Computed values

| compound | symmetry | method | remark | Ba3W2O9–Sr3W2O9 mixing energy (R-3m endmembers as reference) [meV atom⁻¹] |
|---|---|---|---|---|
| W2SrBa2O9 | #166 | DFT-PBEsol | doubtful: the cell and its end members may not have kept one structure | -5.242 |